amorphous Al2O3 surface with 7.2 OH groups per nm², band of the O-H stretch of hydrogen-bonded OH bonded to two Al (one mode per cell), cell area 1.1 nm² | DFT-PBEsol (remark: such values missed their lab check in r2SCAN+rVV10; one small patch, and a learned potential made the glass) | harmonic frequency ω 3128 cm^-1
bixbyite yttrium(III) oxide, H at an interstitial site, charge -1, C3 symmetry, local vibrational mode: the 2nd highest of 2 | HSE06 at r²SCAN's lattice | harmonic frequency ω 994 cm^-1
H-covered Ge(001)-2×1, band of the rock of GeH2 bonded to two Ge (one mode per cell) at the reacting site before the step H* + H* → H2(g) (with both atoms from the first of two neighbouring top atoms that aren't dimerised (GeH-H and GeH-H); each site atom also has an outer H), 2.6 nm² cell | r²SCAN+rVV10 | harmonic frequency ω 324 cm^-1 | harmonic freq. (deuterated, H → D) 240 cm^-1
GaN (gallium(III) nitride), N–N complex (N_i–N_i), charge +2, Cs symmetry, local vibrational mode: the highest of 8 found about its light atoms, shared by the defect's N and N | PBEsol at r²SCAN's lattice (remark: the defect has a further local mode, which wasn't calculated) | harmonic frequency ω 1387 cm^-1